Crystal & Space group & System & Functional & Remark & Mean atomic volume [Å^3/atom] \\
\hline
rhombohedral CoIr & R-3m & +1.6% axial strain in the [11-20] direction & DFT (PBE) & not the ground state & 13.0 \\
tetragonal SnMg2PI3 & P4/mmm & - & SevenNet-l3i5 (machine-learned potential) & - & 29.9 \\
trigonal Ge2Ga2Te5 & P-3m1 & - & r2SCAN+rVV10 & - & 26.8 \\
Ga5Al3N8 & P3m1 & -1% uniaxial strain along [1-100] & DFT (PBEsol) & - & 11.0 \\